DFT results

RPBE//rev-vdW-DF2 run on reaction cymene* + O* → cyclo[C(CH(CH2)(CH3))CHCHC(CH3)CHCH]* + OH* on Ru(10-15), cymene: p-cymene (remark: not checked against measurements) finished: reaction energy (each species adsorbed separately) = -0.08 eV
transition-state theory on HSE06-D3(BJ)//r²SCAN+rVV10 with a ωB97M-V cluster correction run on H-terminated Si(001)-(2×1) except at the reaction site, reaction GeH4(g) → GeH3* + H* (dissociative adsorption) at the two atoms of one dimer (bare Si and bare Si), 2.36 nm² surface cell (remark: r2SCAN+rVV10 missed its lab check on barriers) finished: log10 of the rate of crossing the barrier in s⁻¹ (from the gas at 1 Torr, per free site, 400 °C) = 2.1, log10 of the rate of crossing the barrier in s⁻¹ (from the gas at 1 Torr, per free site, 600 °C) = 2.3, log10 of the rate of crossing the barrier in s⁻¹ (from the gas at 1 Torr, per free site, 800 °C) = 2.5, log10 of the rate of crossing the barrier in s⁻¹ (from the gas at 1 Torr, per free site, 1000 °C) = 2.7, log10 of the rate constant of crossing the barrier in s⁻¹ (from the adsorbed state, 400 °C) = 9.1, log10 of the rate constant of crossing the barrier in s⁻¹ (from the adsorbed state, 600 °C) = 9.8
ωB97M-V//r²SCAN+rVV10 run on dehydrated amorphous SiO2 with 1.4 free OH groups per nm² and strained, exposed Si atoms, reaction MoOCl4 → MoOCl2* + Cl* + Cl* (in which further bonds part too, opening one of the surface's Si-O bonds), 1.45 nm² supercell (remark: r2SCAN+rVV10 missed its lab check on barriers; a lower path may exist; one patch of a glass that a learned potential made; the slab has a lower form) finished: activation barrier (from the adsorbed state) = 0.04 eV, transition-state energy (relative to the separated reactants) = -0.84 eV
HSE06-D3(BJ)//r²SCAN+rVV10 run on OH-terminated amorphous InGaZnO4 (6.9 OH nm⁻²), MoO2Cl2 adsorbed on a full inhibitor layer of (dimethylamino)trimethylsilane (bound by SiMe3(NMe2) + H* → SiC3H9* + C2H7N; 3.4 per nm²), less one molecule per cell,, 1.16 nm² supercell (remark: not checked against measurements; one patch of a glass that a learned potential made; the slab has a lower form) finished: molecular adsorption energy (negative if bound) = -1.55 eV
HSE06 hybrid DFT run on monoclinic ZrO2, O-site Cl (ClO), charge +2, spin 1/2, on the O site with 3 Zr at a mean 2.09 Å, about C1 symmetry, nucleus: O with 3 Zr at 2.15 to 2.33 Å and 1 Cl at 2.40 Å, with the most spin (remark: this charge is never the stable one) finished: principal ¹⁷O hyperfine value (smallest in size) = 66.4 MHz, principal ¹⁷O hyperfine value (middle in size) = 67.0 MHz, principal ¹⁷O hyperfine value (largest in size) = -275 MHz, core-polarization part of the isotropic ¹⁷O hyperfine coupling = 97.9 MHz
r²SCAN+rVV10 run on a free-standing (001) film of 4 cation layers cut from monoclinic (P21/c) HfO2, in-plane lattice relaxed, with areas as cut, bare (remark: not checked against measurements; the film left that phase as it relaxed, and what it became depends on the search) finished: mean bond length of O bound to 2 cations (at the surface) = 1.97 Å, mean Bader charge of O bound to 2 cations (at the surface) = -1.23 e, mean bond length of O bound to 4 cations (at the surface) = 2.21 Å, mean Bader charge of O bound to 4 cations (at the surface) = -1.36 e